## baddeleyite-type hafnia, B interstitial, net magnetization 0 μB (q = +3), 1 μB (q = +2), metastable geometry for q = +2
DFT (r2SCAN) results
remark: one charge is never the lowest (negative U); the host also self-traps holes; such energies were too low in their lab check
vertical emission energy if radiative (hole capture at charge +2): 3.16 eV